DFT results

Formula; Method; Remark; Open-sheet share of the Fermi surface area [%]; Closed hole pockets, proportion of FS area [%]
B27-titanium monoboride; r2SCAN; not checked against measurements; 96; 4